DFT-r2SCAN run on LaCu2Si (P63/mmc) finished: total magnetic moment per atom = 0.14 Bohr magnetons per atom
DFT-r2SCAN run on NaSrCrH6 (F-43m) finished: average QTAIM charge of Na = 0.87 e, average QTAIM charge of Sr = 1.53 e, average QTAIM charge of Cr = 1.17 e, average QTAIM charge of H = -0.59 e
r²SCAN+U shifted to the HSE06 gap run on MgNiP2O7 (P-1) finished: photon energy hν at the 1 per micron onset of direct absorption = 5.46 eV, calculated offset of the absorption onset above the band gap = 0.34 eV, photon energy hν at the 10 per micron onset of direct absorption = 6.63 eV, direct-transition absorption coefficient α(589 nm) = 0.00 per μm, theoretical maximum power conversion efficiency of a 0.5 μm thick solar cell from direct absorption = 0.0 %
r²SCAN+rVV10 run on K6HgSe4 (P63mc) finished: B0 = 21 GPa
r²SCAN+rVV10 run on Y4AgTeSe2 (P2/m) finished: density of states at the Fermi level = 0.56 per eV per atom
r²SCAN+U run on BaCuO2 (C2/m) finished: maximum sphere-projected spin moment = 0.45 μB
DFT-r2SCAN run on Y2GaSe (Cmcm) finished: elastic stiffness C44 = 38.0 GPa, elastic stiffness C55 = 83.2 GPa, elastic stiffness C66 = 41.2 GPa
r²SCAN+rVV10 run on LaSn2Bi2 (Cmcm) finished: ħω_p = 4.92 eV, √⟨v_F²⟩ = 6.88 ×10⁵ m/s, bulk resistivity × electron mean free path = 15.4 ×10⁻¹⁶ Ω m², minimum unscreened plasma frequency = 3.88 eV, largest principal plasma frequency = 5.53 eV, best-axis ρλ = 12.8 ×10⁻¹⁶ Ω m²
DFT-r2SCAN run on D019 YMg3 finished: (ρλ)_max (worst transport axis) = 16.3 ×10⁻¹⁶ Ω m²
r²SCAN+U run on Li5Ni3Ti2O10 (P-1) finished: average QTAIM charge of Li = 0.90 e, average QTAIM charge of Ni = 1.34 e, average QTAIM charge of Ti = 2.34 e, average QTAIM charge of O = -1.32 e
DFT-HSE06 run on BaNb3Te3 (P21/m) finished: calculated band-gap energy = 0.00 eV
DFT-r2SCAN run on BaZnSn3 (I4mm) finished: barium 5p occupation number per atom = 6.0, barium 5p band centre (filled states only, Fermi level at zero) = -14.43 eV, zinc 3d occupation number per atom = 10, zinc 3d band centre (filled states only, Fermi level at zero) = -7.78 eV, tin 5s occupation number per atom = 1.6, tin 5s band centre (filled states only, Fermi level at zero) = -7.31 eV
DFT-r2SCAN run on Ni5Cu (Cmmm) finished: imaginary dielectric function ε2 (interband only) at 3 eV = 10, imaginary dielectric function ε2 (interband only) at 5 eV = 3.9
DFT-r2SCAN run on LaAgTa2O7 (I-4m2) finished: hole eff. mass (ab plane) = 6.4 m_0, c-axis hole effective mass = 11 m_0
r²SCAN+rVV10 run on CoNb3Te8 (P-6m2) finished: mean Bader atomic volume of cobalt = 12.8 Å^3, mean Bader atomic volume of niobium = 15.9 Å^3, mean Bader atomic volume of tellurium = 32.0 Å^3
DFT-r2SCAN run on MgNb2Ir3 (P4/mmm) finished: mean Bader atomic volume of magnesium = 5.0 Å^3, mean Bader atomic volume of niobium = 12.3 Å^3, mean Bader atomic volume of iridium = 21.4 Å^3